DFT results

Zr2TiS4Se2 [Cm], nanosheet, 1-layer slab
functional: optB88-vdW
remark: doubtful
electron effective mass m*: 0.56 m0

Al3BAs2P2 [Cm]
functional: mBJ
electron effective mass m*: 0.39 m0